At the r²SCAN level, potassium hexahydridoplatinate (space group Fm-3m) shows a field gradient Vzz (K) of 0.00 ×10²¹ V/m², a field gradient Vzz (Pt) of 0.00 ×10²¹ V/m², a field gradient Vzz (H) of 1.28 ×10²¹ V/m², a field gradient's asymmetry (H) of 0.00, a quadrupole coupling size (H) of 0.088 MHz and a highest NQR line (H) of 0.066 MHz.
According to r²SCAN, YScGa4 (space group Immm) has a reflectance (450 nm) of 48 %, a reflectance (550 nm) of 47 %, a reflectance (633 nm) of 50 % and a reflectance (650 nm) of 51 %.
At the r2SCAN+rVV10 level, bismuth (space group Cmmm) shows a states at the Fermi level of 0.49 per eV per atom.
According to r²SCAN, Mg₄In₅Bi (space group Pmmm) has an electrons per atom (filled shells, In 5s) of 1.5, a band centre from the Fermi level (filled shells, In 5s) of -5.17 eV, an electrons per atom (filled shells, In 5p) of 2.5, a band centre from the Fermi level (filled shells, In 5p) of -3.06 eV, an electrons per atom (filled shells, Bi 6s) of 1.8 and a band centre from the Fermi level (filled shells, Bi 6s) of -10.76 eV.
According to r2SCAN+rVV10, La₂AgGaTe₅ (space group Cmc2₁) has a hole mass (along c) of 0.74 m_e, a hole mass (along a) of 0.82 m_e and a hole mass (along b) of 1.8 m_e.
According to r²SCAN, LiSrAsS₃ (space group P2₁/c) has a quadrupole coupling size (Sr) of 29.6 MHz, a highest NQR line (Sr) of 4.74 MHz, a field gradient Vzz (As) of -17.5 ×10²¹ V/m², a field gradient's asymmetry (As) of 0.29, a quadrupole coupling size (As) of 132 MHz and a highest NQR line (As) of 66.7 MHz.
At the r2SCAN+rVV10 level, KPdI6 (space group C2/m) shows a nearest neighbours (Pd–I) of 2.67 Å and a nearest neighbours (K–I) of 3.51 Å.
At the r²SCAN level, YRhZn₃ (space group P2₁/m) shows a bulk modulus of 96 GPa.